First-principles data

crystal & system & functional & remark & Bader charge of the attacked P [e] & Bader charge of the double bond's O [e] & Bader charge of the molecule's Cl [e] & Bader charge of the transferred H [e] \\
\hline
phosphosilicate glass with one P to eight Si (modelled as Si32P4O74) & reaction P=O + HCl → P(Cl)-OH of one molecule with one P=O bond, at one 1.45 Å bond picked for a low transition state, with the attacked P bonded to 4 O, and the double bond's O to 1 P, in the product & r2SCAN+rVV10 & the glass is a bond-switching model & 3.51 & -1.40 & -0.52 & 0.67 \\